the calcium magnesium manganese phosphide CaMg2Mn6P6 [P-3m1] was studied in r2SCAN+rVV10, where its calculated smallest direct gap equals 1.04 eV.
the potassium chloride KCl3 [C2/m] was studied in hybrid DFT (HSE06), where its calculated smallest direct gap equals 3.48 eV.
ZrNiPb half-Heusler was studied in hybrid DFT (HSE06), where its calculated smallest direct gap equals 1.24 eV.
Within r2SCAN+U, KMnCrF6 [F-43m] is found to have a calculated smallest direct gap of 3.50 eV.